Computed values

| compound | case | functional | remark | result |
|---|---|---|---|---|
| Si diffusion along the Σ9 (114)[1-10] symmetric tilt grain boundary in fcc Rh | - | r²SCAN | this method missed its lab check | segregation energy from its most stable site in bulk Rh (negative if bound) -0.41 eV |
| m-HfO2(001)/a-SiO2 heterostructure | Hf atom (bonded to 5 O at 1.90 to 2.19 Å; 2.1 Å from the defect's centre; 1.7 Å into the monoclinic HfO2 from the interface) at an O vacancy (charge 0; 3.5 Å into the monoclinic HfO2 from the interface) in a stack | HSE | one small model of the interface | intrinsic-atomic-orbital (IAO) charge of Hf (ground state) 1.21 e |